{"formula": "bare a-HfO2 slab", "case": "etch step ClF3(g) → ClF (near the surface, with no covalent bond to it) + F (on 1 Hf) + F (on 1 O) (ClF3 breaking its Cl-F bond), cell area 1.19 nm²", "xc": "RPBE//r²SCAN+rVV10", "remark": "not checked against measurements; one patch of a glass that a learned potential made", "energy of reaction ΔEr for the same dissociation to the most energetically favorable product found (referenced to separated reactants, bonding not necessarily as written) [eV]": -1.95}